Simulation summary

| crystal | case | theory | remark | result |
|---|---|---|---|---|
| NH2/NH-terminated β-Si3N4(0001) (6.0 and 6.0 nm⁻², respectively) | etch step (*N)2(*NH)Si(NH2) + HF(g) + HF(g) → (*N)(*NH)SiF(NH2) + *NH + HF(g) (HF breaking the Si-N back bond (to *N), with a second HF as the proton's relay), 1.50 nm² supercell | ωB97M-V//r2SCAN+rVV10 | not checked against measurements; a proton is already shared or passed in the adsorbed state | co-adsorption energy of both molecules before reaction (negative if bound) -1.40 eV |
| Ge(100)-(2×1) slab, one SH plus one H per dimer, every SH on the same row side | etch step (*Ge)2(*GeH)Ge(SH) + HF(g) + H2O(g) → (*Ge)2GeF(SH) + *GeH2 + H2O(g) (HF breaking the Ge-Ge dimer bond, with H2O as the proton's relay), site atom Ge initially bonded to S (2.26 Å) and three Ge (2.45, 2.46, 2.50 Å), 1.28 nm² supercell | HSE06-D3(BJ)//r2SCAN+rVV10 | not checked against measurements | co-adsorption energy of both molecules before reaction (negative if bound) -1.05 eV; energy of the separated products relative to the separated reactants -0.21 eV; energy of the adsorbed products relative to the separated reactants, before desorption -0.52 eV; energy to desorb the gaseous product 0.31 eV |
| a-SiO2 slab carrying 1.4 free OH per nm² of surface | etch step (*O)SiF3 + HF(g) + NH3(g) → *OH + NH3(g) + SiF4(g) (HF breaking the last Si-O back bond, with NH3 as the proton's relay; once the site has reacted with 2 HF), reacting Si initially has nearest neighbors F at 1.56, 1.57 and 1.58 Å and O at 1.59 Å and loses its bond to the one at 1.59 Å, 1.45 nm² cell | r2SCAN+rVV10 | not checked against measurements; one patch of a glass that a learned potential made; one site of one small amorphous model; the surface is metastable, as it has a lower form | co-adsorption energy of the two reactant molecules (negative if bound) -1.43 eV; E_rxn (non-interacting products minus non-interacting reactants) -0.04 eV; overall reaction energy at the best site identified (reactants and products both separated) -0.12 eV; reaction energy ΔEr (free reactants to adsorbed products, desorption excluded) -1.28 eV; energy to remove the two co-adsorbed product molecules to the gas phase 1.25 eV |
| Si(110) surface with each topmost Si atom bonded to one H atom | etch step (*Si)(*SiH)2Si(OH) + H2O(g) + NH3(g) → (*SiH)2Si(OH)2 + *SiH + NH3(g) (H2O breaking the Si-Si back bond, with NH3 as the proton's relay), cell area 1.25 nm² | RPBE//r2SCAN+rVV10 | not checked against measurements | co-adsorption energy of the two reactant molecules (negative if bound) -0.39 eV; E_rxn (non-interacting products minus non-interacting reactants) -0.15 eV; reaction energy ΔEr (free reactants to adsorbed products, desorption excluded) -0.13 eV; E_des of the gaseous product -0.02 eV |
| Si0.5Ge0.5(100) with coadsorbed OH (on every dimer Si) and H (on every dimer Ge) in an alternating-side pattern along the row | etch step (*GeH)(*Si)2Si(OH) + HF(g) + H2O(g) → (*GeH)(*Si)SiF(OH) + *SiH + H2O(g) (HF breaking the Si-Si back bond, with H2O as the proton's relay), target Si bound before the step to O at 1.66 Å, Ge at 2.47 Å and two Si neighbours at 2.35 and 2.36 Å, 2.35 Å bond severed, in-plane cell area 1.22 nm² | HSE06-D3(BJ)//r2SCAN+rVV10 with a ωB97M-V cluster correction | not checked against measurements; one random arrangement of the alloy | co-adsorption energy of the two reactant molecules (negative if bound) -1.20 eV |
| amorphous Si2N2O with 1.7 NH2, 3.4 OH and 3.4 NH per nm² | etch step (*NH)2(*O)SiF + HF(g) + H2O(g) → (*NH)2SiF2 + *OH + H2O(g) (HF breaking the Si-O back bond, with H2O as the proton's relay), at the Si that starts bonded to F at 1.59, O at 1.64, N at 1.69 and N at 1.71 Å, whose 1.64 Å bond breaks, 1.18 nm² cell | rev-vdW-DF2//r2SCAN+rVV10 | not checked against measurements; a proton is already shared or passed in the adsorbed state; one patch of a glass that a learned potential made; one site of one small amorphous model; the surface is metastable, as it has a lower form | co-adsorption energy of the two reactant molecules (negative if bound) -1.58 eV |
| AlN(0001) with a mixed 3:1 OH:H2O termination covering all outermost Al atoms | etch step *Al + *OH + HCl(g) + H2O(g) → *Al-Cl + H2O(g) + H2O(g) (HCl turning OH into H2O, with H2O as the proton's relay), cell area 1.00 nm² | HSE06-D3(BJ)//r2SCAN+rVV10 | not checked against measurements; the polar slab has an unscreened field; the surface is metastable, as it has a lower form | co-adsorption energy of the two reactant molecules (negative if bound) -0.98 eV |